Q: What does r2SCAN give for a neutral Ni-on-In antisite (6-fold site) in shandite-type Ni$_{3}$In$_{2}$S$_{2}$ (28-atom cell, μ$_{i}$ = μ$_{i}$(pure element)) (remark: doubtful: it includes the strain energy of another functional's geometry)?
A: The defect formation energy is 2.18 eV.

Q: What does HSE06 give for a 2D sheet of trigonal AsSbCl3I3 in P3 (2-layer-thick film) (remark: doubtful)?
A: The electron affinity is 4.01 eV.

Q: What does LDA give for L12 PtNi$_{3}$(111) surface (film thickness 6.2 Å)?
A: The density of states within about 0.2 eV of the Fermi level is 1.902 states/eV per atom, the spin polarisation near the Fermi level is -71.13 % and the largest spin moment on one atom is 0.755 μB.

Task: estimate the MACE-MPA-0 (machine-learned potential) result for a (001)-oriented surface of stishovite (SiO$_{2}$) (film thickness 5.4 Å).
Answer: surface energy 0.68 J/m2
In the lab, SiO2 (phase not stated) shows a mean surface energy of 0.2577 J/m² (powder, filler surface in air, sum of dispersion and polar components, gravimetric wetting measurement).

Task: estimate the SevenNet-l3i5 (machine-learned potential) result for the (11-20) surface of LaLuO3 in P3m1 (7.5 Å film).
Answer: surface energy 0.88 J/m2

Task: estimate the LDA result for a Si dopant on a Ga site in GaAl$_{3}$P$_{2}$As$_{2}$ in Pm, no. 6 (substitution level 1/4) (remark: doubtful: it includes the strain energy of another functional's geometry).
Answer: substitution energy 1.27 eV

Task: estimate the vdW-DF result for a (110)-oriented surface of lithium iron zinc arsenide (LiFe$_{2}$ZnAs$_{2}$) in Pmma, no. 51 (film thickness 5.8 Å) (remark: doubtful).
Answer: density of states within about 0.2 eV of the Fermi level 0.922 states/eV per atom

Q: What does vdW-DF-C09 give for a sheet of BP in P63/mmc (3 layers)?
A: The electron affinity is 5.30 eV.

Task: estimate the r2SCAN result for a neutral vacancy on the Ti sublattice in zirconium titanium nitride (Zr$_{2}$TiN$_{3}$) in P2/m, no. 10 (supercell of 24 atoms).
Answer: mean outward shift of the defect site's first shell of neighbours 0.147 Å and largest shift of a host atom 0.158 Å

Task: estimate the AM05 result for a Sb dopant on a P site in lithium iron phosphide (LiFeP) in P4/nmm, no. 129 (12.5% Sb-doped).
Answer: density of states within about 0.4 eV of the Fermi level 0.533 states/eV per atom

Q: What does r2SCAN give for a (11$\bar{2}$0)-oriented surface of scandium indium gallium nitride (ScInGaN$_{3}$) in P3m1, no. 156 (film thickness 6.3 Å) (remark: doubtful: it includes the strain energy of another functional's geometry)?
A: The surface energy is 1.95 J/m2.

Task: estimate the PBE+D3(BJ) result for a 2D sheet of ScNbS$_{2}$Se$_{2}$ in C2/m, no. 12 (thickness of 2 layers).
Answer: mean distance to the nearest neighbour 2.520 Å, height between the outermost atoms 9.377 Å and mean spacing of the layers 6.089 Å

Task: estimate the PBEsol result for TaNbCN in R3m.
Answer: lattice constant a 3.127 Å, lattice constant c 15.36 Å, density 11.49 g/cm³, mean distance to the nearest neighbour 2.179 Å and shortest distance between two atoms 2.154 Å

Q: What does WC give for the (11-20) surface of ZnAl in R-3m (5.7 Å film)?
A: The work function is 4.06 eV.

Q: What does PBEsol give for Ca$_{4}$ClF$_{7}$ in P$\bar{4}$3m, no. 215?
A: The density is 3.083 g/cm³, the mean distance to the nearest neighbour is 2.390 Å, the lattice constant a is 5.615 Å, the mean distance from F to its 4 nearest neighbours is 2.416 Å and the mean distance from Cl to its 4 nearest neighbours is 2.560 Å.

Task: estimate the PBE result for intermetallic MgYTl(10$\bar{1}$0) surface in P$\bar{6}$2m, no. 189 (film thickness 6.5 Å).
Answer: surface energy 1.12 J/m2